[r²SCAN+rVV10] amorphous Ga₂O₃ network, one Ne atom, at one cell's lowest site, centred 2.28 Å from the nearest atom of the undisturbed glass, closest contact Ne to O 2.46 Å, at rest (remark: a learned potential made the glass; bonds of the glass change): Bader atomic charge Q(Ne) = -0.05 e, largest atomic displacement u_max (glass atoms only) = 0.27 Å, glass-network distortion energy ΔE_dist = 0.12 eV
[r²SCAN+rVV10] amorphous GeS₂ network, one Ne atom, at one cell's lowest site, centred 3.21 Å from the nearest atom of the undisturbed glass, closest contact Ne to S 3.21 Å, at rest (remark: a learned potential made the glass): Bader atomic charge Q(Ne) = -0.02 e, largest atomic displacement u_max (glass atoms only) = 0.03 Å, glass-network distortion energy ΔE_dist = 0.00 eV